DFT results

When MnBiCaO5 (P21/c, monoclinic) is calculated with r2SCAN+U, the electron effective mass is 2.20 m_0.

We ran r2SCAN meta-GGA on Ca6InO8 (Fm-3m) and found that its average volume of calcium atoms by Bader partitioning is 11.8 Å^3, its average volume of indium atoms by Bader partitioning is 11.5 Å^3 and its average volume of oxygen atoms by Bader partitioning is 16.7 Å^3.

We ran r2SCAN meta-GGA on Au$_{2}$MgO$_{16}$S$_{4}$ (#43) and found that its elastic stiffness constant C$_{44}$ is 12.7 GPa, its elastic stiffness constant C$_{55}$ is 30.4 GPa and its elastic stiffness constant C$_{66}$ is 22.9 GPa.

We ran r2SCAN+U on Cl$_{6}$NpPbTl (#163) and found that its absolute value of the spin moment μ$_{S}$ at the Np site (SOC included) is 3.58 μ_B and its total spin moment M$_{spin}$ with spin–orbit coupling (SOC) is 3.88 μB per formula unit.

We ran r2SCAN meta-GGA on SrGaN (P4/nmm) and found that its bare intraband plasma frequency ħω_p is 3.41 eV, its smallest principal value of unscreened ħω_p is 1.98 eV, its energy of the lowest plasmon mode is 0.77 eV, its onset of interband transitions is 0.76 eV, its spectral width of the transmission window above the plasmon is 0.00 eV and its percentage of solar radiation absorbed by an opaque slab is 59 %.

When Au$_{5}$Zn (#123) is calculated with r2SCAN meta-GGA, the shortest Au–Zn bond length is 2.72 Å and the NN Au–Au separation is 2.91 Å.

When Ba$_{2}$Bi$_{6}$Zn (#12) is calculated with r2SCAN+rVV10, the ρ × λ (worst axis) is 30.8 ×10⁻¹⁶ Ω m².

We ran r2SCAN meta-GGA on K$_{4}$MgO$_{12}$W$_{3}$ (#2) and found that its ΔE$_{hull}$ is 4 meV/atom, its E$_{coh}$ per atom is 5.61 eV/atom, its ρ$_{calc}$ is 4.36 g/cm³ and its formation energy E$_{f}$ calculated with spin–orbit coupling (SOC) is -2.446 eV/atom.